compound; space group; case; functional; remark; result; measured
InGa2P2As; Imm2; (010)-oriented surface, 8.0 Å thick layer; PBEsol+D3(BJ); -; CBM depth below vacuum 4.2 eV; -
GaAl2As3; I-4m2; (100)-oriented surface, 6.0 Å thick layer; GGA-PBE; -; calculated lowest direct bandgap 0.648 eV; -
SnTaVS6; P312; isolated sheet, 2L; DFT-LDA; doubtful: the cells may differ in a second way, such as a distortion that only some of them made, so their differences needn't come from the stated change; work function Φ 5.8 eV; -
PdNiGe2; Pmc21; -; BLYP; doubtful: it includes the strain energy of another functional's geometry; formation energy per atom -0.2 eV atom⁻¹; -
RuCo5Al6; P4/mmm; Ir at the Co position (IrCo) (site 1 of 3), 1 in every 10 substituted; LAK; -; average DOS within approximately ±0.4 eV of the Fermi level 0.254 states/eV per atom; -
chalcopyrite cadmium germanium phosphide; I-42d; (110)-oriented surface, 4.0 Å thick layer; HSE06@PBE; -; calculated bandgap energy 1.9 eV; bulk CdGeP2 (I-42d): band gap 1.8 eV
Ni2Ge3; P-3m1; (10-10) surface, 10.5 Å film; WC; -; work function Φ 4.5 eV; -
In3PAsSb; P3m1; neutral As vacancy (VAs), supercell of 24 atoms; GGA-PBEsol; -; "average displacement of first-nearest-neighbor atoms away from the defect site -0.381 Å; maximum host-atom displacement 1.319 Å"; -
Mg2PBr; R3m; (11-20)-oriented surface, 4.2 Å thick layer; SCAN; -; CBM depth below vacuum 3.3 eV; -
Bi2OSe2; -; neutral Bi vacancy (VBi) (4-fold site) in a sheet, 20-atom supercell, elemental reference states; GGA-PBE; -; E_f 3.3 eV; -
Hf8Al3Ga; P422; -; GGA-PBE; -; "ρ 10.79 g/cm3; average nearest-neighbor distance ⟨d_NN⟩ 2.802 Å; cell parameter a 6.793 Å; unit-cell edge length c 5.263 Å; mean interatomic distance between gallium and its 10 nearest neighbouring atoms 2.837 Å; mean interatomic distance between aluminum and its 10 nearest neighbouring atoms 2.845 Å"; -
ThN (thorium mononitride); -; (001) surface slab, ~13 Å thick, outermost Th replaced by Y; GGA-PBEsol; -; "average nearest-neighbor distance ⟨d_NN⟩ 2.360 Å; thickness excluding van der Waals radii 9.920 Å; separation between a replacement atom and the closest atom in the rest of the thin film 2.261 Å"; -
InSbSe3; R3m; -; PET-OMAD-S+D3(BJ) (machine-learned potential); without LO-TO splitting; highest optical phonon frequency at Γ 212 cm^-1; -
Na3OCl; Pm-3m; S at the Cl position (SCl), 1 in every 8 substituted; r2SCAN meta-GGA; -; "calculated largest gap near E_F 2.846 eV; calculated E_gap (HOMO-LUMO) 0.000 eV"; -
Sc2CO; P-6m2; -; GGA-PBE; -; average DOS within approximately ±0.2 eV of the Fermi level 0.070 states/eV per atom; -
Mg2SnSiN4; I-4; -; PET-OMat-S (machine-learned potential); -; formation energy per atom -0.8 eV atom⁻¹; -